Calculated properties

| Compound | Case | Method | Remark | Dissociation energy at 0 K [eV] |
|---|---|---|---|---|
| SiH(NH$_2$)$_2$ + NH$_2$ dissociation channel of the isolated SiH(NH$_2$)$_3$ molecule | - | PBE0-D3(BJ)//ωB97X-D3(BJ) | not checked against measurements | 4.53 |
| RuOCl4 → RuCl4 + O (gas phase) | - | CCSD(T)//ωB97X-D3(BJ) | not checked against measurements; some of this molecule's thresholds have a large triples correction; a ground state's spin is unsure | 3.49 |
| the gas-phase dissociation IrO2I → IrOI + O | - | B2GP-PLYP-D3(BJ)//ωB97X-D3(BJ) | not checked against measurements; includes a large, rough spin-orbit shift; a ground state's spin is unsure | 5.64 |
| gas-phase dissociation Ta(NtBu)(NEt2)2 → Ta(NEt2)2 + NtBu | - | PBE0-D3(BJ)//ωB97X-D3(BJ) | not checked against measurements | 5.87 |
| Ir(CO)$_2$ + SiH$_3$ dissociation channel of the isolated Ir(SiH$_3$)(CO)$_2$ molecule | - | CCSD(T)//ωB97X-D3(BJ) | not checked against measurements; includes a large, rough spin-orbit shift | 2.91 |
| gas-phase dissociation α-terpinene → C7H9 (SMILES CC1=CC=[C]CC1) + iPr | parent molecule: 1-isopropyl-4-methyl-1,3-cyclohexadiene | CCSD(T)//ωB97X-D3(BJ) | not checked against measurements | 4.28 |
| Sn(O$_2$CH) + O$_2$CH dissociation channel of the isolated Sn(O$_2$CH)$_2$ molecule | - | PBE0-D3(BJ)//ωB97X-D3(BJ) | not checked against measurements | 4.07 |
| gas-phase HfF$_2$(NH$_3$) fragmenting into HfF(NH$_3$) and atomic fluorine | - | ωB97M-V//ωB97X-D3(BJ) | not checked against measurements; the spin-orbit correction may lower a closed shell slightly too much | 6.71 |
| the gas-phase dissociation GaMe(OSiH3) → Ga(OSiH3) + CH3 | - | r2SCAN-D4//ωB97X-D3(BJ) | not checked against measurements | 0.80 |
| gas-phase dissociation SiEtCl2 → SiCl2 + C2H5 | - | B2GP-PLYP-D3(BJ)//ωB97X-D3(BJ) | not checked against measurements | 1.91 |
| gas-phase C$_2$H$_5$F fragmenting into CH$_3$CHF and atomic hydrogen | parent molecule: fluoroethane | B2GP-PLYP-D3(BJ)//ωB97X-D3(BJ) | not checked against measurements | 4.11 |
| gas-phase dissociation iPrCpH → iPrCp + H | parent molecule: 1-isopropylcyclopentadiene | CCSD(T)//ωB97X-D3(BJ) | not checked against measurements | 3.46 |
| the gas-phase dissociation AsOF → AsO + F | - | B2GP-PLYP-D3(BJ)//ωB97X-D3(BJ) | not checked against measurements | 4.77 |
| the gas-phase dissociation GaHF2 → GaF2 + H | - | B2GP-PLYP-D3(BJ)//ωB97X-D3(BJ) | not checked against measurements | 3.33 |
| gas-phase RhI$_4$ fragmenting into RhI$_3$ and atomic iodine | - | CCSD(T)//ωB97X-D3(BJ) | not checked against measurements; a ground state's spin is unsure | 1.33 |
| gas-phase dissociation 1,3-C4H6 → CH2CHCCH2 + H | parent molecule: 1,3-butadiene | CCSD(T)//ωB97X-D3(BJ) | not checked against measurements | 4.31 |